| Formula | Space group | Case | Functional | Remark | Result |
|---|---|---|---|---|---|
| HfO<sub>7</sub>Si<sub>2</sub>V | No. 5 | pressure: 1.5 GPa | DFT-PBEsol | - | largest spin moment on one atom 2.274 μB |
| CuO<sub>4</sub>Sr<sub>2</sub>Zn | No. 38 | - | BEEF-vdW | - | density of states within about 0.4 eV of the Fermi level 0.446 states/eV per atom; spin polarisation near the Fermi level -45.20 %; largest spin moment on one atom 0.500 μB; energy of mixing from SrZnO2 and SrCuO2 in the Cmcm structure 21.86 meV/atom |
| ScGe2SbTe5 | Cm | - | DFT (r2SCAN) | - | formation energy -0.40 eV per atom |
| AgCaISe | No. 166 | - | vdW-DF3-opt1 | - | volume 28.4 Å³ per atom |
| CMoNTi | No. 10 | - | PET-OMat-S (machine-learned potential) | - | bulk modulus 282 GPa |
| ordered BaHf<sub>0.5</sub>Zr<sub>0.5</sub>O<sub>3</sub> | No. 123 | (001) in-plane biaxial strain of -1.6% | DFT (r2SCAN) | - | energy relative to the unstrained cell 9.522 meV/atom; mean in-plane stress, positive in tension -6.616 GPa |
| LiRh<sub>2</sub>Si | No. 225 | - | MACE-MPA-0 (machine-learned potential) | - | volume 12.2 Å³ per atom |
| monoclinic AlNbO<sub>4</sub> | No. 12 | (001) in-plane biaxial strain of -2% | DFT (r2SCAN) | - | calculated band gap 4.09 eV |
| Ge<sub>2</sub>Pd<sub>2</sub>Y | No. 139 | [100] axis strained uniaxially by +1% | DFT (r2SCAN) | without LO-TO splitting | highest zone-center phonon frequency 259 cm⁻¹ |
| AgLiNaSb | No. 186 | (0001) in-plane biaxial strain of -0.5% | PET-OMat-S (machine-learned potential) | - | volume 22.3 Å³ per atom |
| ordered Cd<sub>0.4</sub>Hg<sub>0.4</sub>Zn<sub>0.2</sub>S | No. 160 | (0001) in-plane biaxial strain of -1.5% | hybrid DFT (HSE06) | - | lattice constant a 4.041 Å; lattice constant c 51.14 Å; density 5.866 g/cm³; mean distance to the nearest neighbour 2.478 Å; shortest distance from S to its first shell of neighbours 2.337 Å; longest distance from S to its first shell of neighbours 2.540 Å |
| InIrMn<sub>2</sub> | No. 216 | - | DFT (r2SCAN) | not the ground state | lowest optical phonon at the zone centre (negative if imaginary) 122.5 cm⁻¹ |
| AgAl<sub>3</sub>Co<sub>2</sub> | No. 123 | - | PET-OMat-S (machine-learned potential) | - | shear modulus (Hill average) 64.00 GPa; Young's modulus (Hill average) 164.8 GPa; elastic constant C11 224.5 GPa; elastic constant C12 84.52 GPa; elastic constant C13 102.1 GPa; elastic constant C33 152.7 GPa |
| ordered ZrS<sub>0.5</sub>Se<sub>0.5</sub>Te | No. 156 | (0001) in-plane biaxial strain of -3% | DFT (LDA) | - | density of states within about 0.2 eV of the Fermi level 0.317 states/eV per atom; energy relative to the unstrained cell 16.24 meV/atom; mean in-plane stress, positive in tension -3.391 GPa |
| BaPt2As | I-42d | -2% uniaxial strain along [110] | DFT (LDA) | - | volume 26.2 Å³ per atom |
| AsGeSe | No. 52 | [010] axis strained uniaxially by +2.25% | HSE06+D3(BJ) | - | calculated band gap 2.31 eV |
| CsSbZn | No. 194 | - | SevenNet-0+D3(BJ) (machine-learned potential) | - | formation energy -0.36 eV per atom |
| CN<sub>3</sub>Nb<sub>2</sub>W<sub>2</sub> | No. 156 | - | DFT (r2SCAN) | - | formation energy -0.71 eV per atom |
| Ca<sub>2</sub>F<sub>2</sub>Na<sub>2</sub>SeTe | No. 99 | - | SevenNet-0 (machine-learned potential) | - | shear modulus (Hill average) 7.46 GPa; Young's modulus (Hill average) 21.14 GPa; elastic constant C11 71.57 GPa; elastic constant C12 29.17 GPa; elastic constant C13 30.36 GPa; elastic constant C33 60.05 GPa |
| HfTiZnCu | P4mm | on the lattice of HfTiAuCu | mBEEF | - | density of states within about 0.2 eV of the Fermi level 0.381 states/eV per atom; mean Fermi velocity 4.680 10⁵ m/s |
| NiSi<sub>4</sub>Ta | No. 166 | - | DFT (r2SCAN) | - | formation energy -0.20 eV per atom |
| ordered ZrW<sub>0.5</sub>Mo<sub>0.5</sub> | No. 99 | - | r2SCAN-L | doubtful | mean Fermi velocity 3.497 10⁵ m/s |
| Al<sub>2</sub>BeSeTe<sub>3</sub> | No. 1 | [100] axis strained uniaxially by -3% | DFT-PBEsol | - | energy relative to the unstrained cell 2.991 meV/atom; uniaxial stress, positive in tension -1.157 GPa |
| SbSc<sub>2</sub>Se | No. 160 | in the unit cell of Sc<sub>2</sub>SbTe | DFT (r2SCAN) | - | mean distance to the nearest neighbour 2.936 Å; mean distance from the Se site to its 6 nearest neighbours 2.970 Å |